First-principles data

- γ-GaSe, +1% uniaxial strain parallel to [11$\bar{2}$0]: HLE17 average electron effective mass 0.18 m₀ [experimental value: unstrained GaSe (phase not stated): electron mass 0.3 m_e (along c, direct-gap conduction band minimum)]